Calculated properties

| Formula | Symmetry | System | Theory | Volume [Å³/atom] |
|---|---|---|---|---|
| Sn2ZrS3Te3 | P3m1, No. 156 | +0.8% uniaxial strain along [11-20] | r²SCAN+rVV10 | 27.6 |